First-principles data

MACE-MPA-0 (machine-learned potential) gives Hg substituting for In (site 1 of 3) in In3GaAl3P7 (R3m) (1 in 9) a substitution energy E$_{sub}$ of 0.9 eV.
r2SCAN meta-GGA predicts that a neutral La vacancy (site 2 of 3) in La3YO6 (P-6m2) (30-atom cell) has an average displacement of first-nearest-neighbor atoms away from the defect site of 0.216 Å and a maximum host-atom displacement of 0.316 Å.
OFR2 predicts that Li2BaCd2Si2 (C2/m) has an electronic DOS in a window of about ±0.4 eV centered on the Fermi energy of 0.240 states/eV per atom.
r2SCAN meta-GGA gives Na$_\text{Al}^{×}$ in AlNaCs$_{2}$F$_{6}$ (Fm$\bar{3}$m, No. 225) (relative to the pure elements, supercell of 40 atoms) a defect formation enthalpy ΔH$_{f}$ of 11.6 eV.
DFT (PBEsol) gives the (010) surface of PtAu5 (Cmmm) (6.0 Å film) an electronic DOS in a window of about ±0.2 eV centered on the Fermi energy of 0.310 states/eV per atom.
DFT-LDA predicts that the (010) surface of Ti3C2O (C2/m) (9.1 Å film) has a work function φ of 3.4 eV.
PBEsol+DMFT gives half-Heusler TaCoSn (F-43m) a largest local d moment surviving at long times in the paramagnet of 0.011 μ_B and an instantaneous d-shell moment (maximum over sites) of 1.378 μ_B.
r2SCAN meta-GGA predicts that K$_\text{i}^{×}$ in KGeF$_{2}$Cl (P2$_{1}$/m, No. 11) (calculated in a cell of 40 atoms) has a computed widest DOS gap near the Fermi level E$_{F}$ of 3.401 eV and a computed HOMO-LUMO energy gap ΔE$_{HL}$ of 0.000 eV.